Computed values

HSE12s run on Ba1 Ga3 Pt1, slab model of the (100) surface, approximately 11 Å thick finished: electronic DOS in a window of about ±0.2 eV centered on the Fermi energy = 0.540 states/eV per atom
PBEsol run on Ga1 O3 V1(010) surface (Cmcm, orthorhombic), d_slab = 6.0 Å (remark: not the ground state) finished: electronic DOS in a window of about ±0.2 eV centered on the Fermi energy = 0.622 states/eV per atom, degree of spin polarisation around EF = 99.97 %, largest on-site spin moment = 1.577 μB
PBEsol run on Mo1 Pt3(100) surface (I4/mmm, tetragonal), d_slab = 7.7 Å finished: electronic DOS in a window of about ±0.2 eV centered on the Fermi energy = 0.859 states/eV per atom
HSE03 run on In1 Sb2 Te4 (R-3m, rhombohedral) finished: electronic DOS in a window of about ±0.2 eV centered on the Fermi energy = 0.401 states/eV per atom
PBEsol run on Au1 Ba1 Ge1 In2(100) surface (I4mm, tetragonal), d_slab = 4.7 Å finished: electronic DOS in a window of about ±0.2 eV centered on the Fermi energy = 0.527 states/eV per atom
r²SCAN run on Al6 Cu3 Rh1 (P3m1, trigonal) finished: electronic DOS in a window of about ±0.2 eV centered on the Fermi energy = 0.163 states/eV per atom
PBEsol run on Ag1 Bi1 Sn2 (Cmcm, orthorhombic) finished: electronic DOS in a window of about ±0.2 eV centered on the Fermi energy = 0.469 states/eV per atom, Voigt–Reuss–Hill shear modulus = 10.93 GPa, E_VRH = 31.04 GPa, Poisson's ratio from the Hill-averaged bulk and shear moduli = 0.420, polycrystalline longitudinal sound velocity = 2.931 km s⁻¹, transverse wave speed cT in a polycrystalline solid = 1.090 km s⁻¹
r²SCAN run on Co3 Fe1 Sc4, slab model of the (100) surface, ~9 Å thick ({110} of the parent cubic lattice), outermost Co replaced by Ir finished: electronic DOS in a window of about ±0.2 eV centered on the Fermi energy = 0.709 states/eV per atom, degree of spin polarisation around EF = -35.58 %, largest on-site spin moment = 2.435 μB
r2SCAN+SOC run on Al1 C2 Nb4 P1 (P-6m2, hexagonal) finished: electronic DOS in a window of about ±0.2 eV centered on the Fermi energy = 0.373 states/eV per atom
HSE06 run on Ge2 Ir1 La1 Si1 (I4mm, tetragonal) finished: electronic DOS in a window of about ±0.2 eV centered on the Fermi energy = 0.261 states/eV per atom
PBEsol run on Ag4 Pd1 Zn5(101) surface (P4/mmm, tetragonal), d_slab = 9.1 Å finished: electronic DOS in a window of about ±0.2 eV centered on the Fermi energy = 0.337 states/eV per atom
PBEsol run on Au1 Ba1 Ga2 Zn1(100) surface (I-4m2, tetragonal), d_slab = 4.6 Å finished: electronic DOS in a window of about ±0.2 eV centered on the Fermi energy = 0.672 states/eV per atom
r²SCAN run on Ca2 Cu1 Ni3 Si2(11-20) surface (P3m1, trigonal), d_slab = 6.0 Å finished: electronic DOS in a window of about ±0.2 eV centered on the Fermi energy = 0.572 states/eV per atom
HSE06 run on Ga3 Ir2 Pd1(110) surface (P4/mmm, tetragonal), d_slab = 4.1 Å finished: electronic DOS in a window of about ±0.2 eV centered on the Fermi energy = 0.610 states/eV per atom
HSE06 run on Fe2 Ir1 (C2/m, monoclinic) finished: electronic DOS in a window of about ±0.2 eV centered on the Fermi energy = 0.363 states/eV per atom, degree of spin polarisation around EF = -24.32 %, largest on-site spin moment = 3.310 μB
PBEsol run on Co1 Fe6 Ni1 Pt2(110) surface (P4mm, tetragonal), d_slab = 7.7 Å finished: electronic DOS in a window of about ±0.2 eV centered on the Fermi energy = 0.965 states/eV per atom, degree of spin polarisation around EF = -44.31 %, largest on-site spin moment = 3.140 μB
HSE06+D3(BJ) run on HfTaSe2Te2 (C2/m), sheet, 1 layer (remark: doubtful) finished: electronic DOS in a window of about ±0.2 eV centered on the Fermi energy = 0.390 states/eV per atom
r²SCAN run on Rh4PdGa5 (P4/mmm) finished: electronic DOS in a window of about ±0.2 eV centered on the Fermi energy = 0.319 states/eV per atom
r²SCAN run on CsCl-type RhGa finished: electronic DOS in a window of about ±0.2 eV centered on the Fermi energy = 0.384 states/eV per atom, mean magnitude of the group velocity on the Fermi surface = 4.770 10⁵ m/s
r2SCAN+rVV10 run on SrNiAl2 (R3m), (11-20) surface, 4.2 Å film (remark: doubtful) finished: electronic DOS in a window of about ±0.2 eV centered on the Fermi energy = 0.837 states/eV per atom
PBEsol run on Mg1 Pd5 Zn2(100) surface (I4/mmm, tetragonal), d_slab = 4.1 Å finished: electronic DOS in a window of about ±0.2 eV centered on the Fermi energy = 0.190 states/eV per atom
r²SCAN run on Ir1 Ru1(001) surface (Pmma, orthorhombic), d_slab = 14.1 Å finished: electronic DOS in a window of about ±0.2 eV centered on the Fermi energy = 0.998 states/eV per atom
r²SCAN run on Au1 Rh2 Zr2 (P4/mbm, tetragonal) finished: electronic DOS in a window of about ±0.2 eV centered on the Fermi energy = 0.670 states/eV per atom
BLYP run on Ni3 Si4(10-11) surface (R-3m, rhombohedral), d_slab = 9.3 Å finished: electronic DOS in a window of about ±0.2 eV centered on the Fermi energy = 0.423 states/eV per atom
PBEsol run on NbRuP (Pnma), (001) surface, 10.7 Å film finished: electronic DOS in a window of about ±0.2 eV centered on the Fermi energy = 0.651 states/eV per atom
PBEsol run on Ga1 In3 P2 Sb2 (R3m, rhombohedral) finished: electronic DOS in a window of about ±0.2 eV centered on the Fermi energy = 0.038 states/eV per atom, Voigt–Reuss–Hill shear modulus = 26.90 GPa, E_VRH = 69.35 GPa, elastic constant C11 = 94.95 GPa, elastic constant C12 = 36.99 GPa, elastic constant C13 = 30.67 GPa
r²SCAN run on Au2 Mg1 Sc2(100) surface (P4/mbm, tetragonal), d_slab = 11.5 Å (remark: doubtful: the cells may differ in a second way, such as a distortion that only some of them made, so their differences needn't come from the stated change) finished: electronic DOS in a window of about ±0.2 eV centered on the Fermi energy = 0.704 states/eV per atom
r²SCAN run on Pd5 V1(010) surface (Cmmm, orthorhombic), d_slab = 17.1 Å finished: electronic DOS in a window of about ±0.2 eV centered on the Fermi energy = 0.967 states/eV per atom, degree of spin polarisation around EF = 39.92 %, largest on-site spin moment = 1.564 μB
PBEsol run on CaIrInGa2Al (Pmma), (001) surface, 14.2 Å film finished: electronic DOS in a window of about ±0.2 eV centered on the Fermi energy = 0.412 states/eV per atom
WC run on Mg3 Pd2 Pt1 Y3(10-10) surface (P-62m, hexagonal), d_slab = 6.3 Å finished: electronic DOS in a window of about ±0.2 eV centered on the Fermi energy = 0.736 states/eV per atom
r2SCAN+SOC run on γ-CuTi-type TiAg(101) surface, d_slab = 10.8 Å (remark: doubtful) finished: electronic DOS in a window of about ±0.2 eV centered on the Fermi energy = 0.739 states/eV per atom
LDA run on Ti1 V5(100) surface (Cmmm, orthorhombic), d_slab = 6.4 Å finished: electronic DOS in a window of about ±0.2 eV centered on the Fermi energy = 1.722 states/eV per atom